| Formula | Case | Method | net Bader charge on B in the ground state [e] |
|---|---|---|---|
| 4H-carborundum | boron on the carbon site adjacent to oxygen on the carbon site, 4H polytype, charge -1, on the C site with 4 Si at 1.89 Å, atom: B with 4 Si at 1.92 to 1.99 Å, part of the defect | DFT-r2SCAN | -2.42 |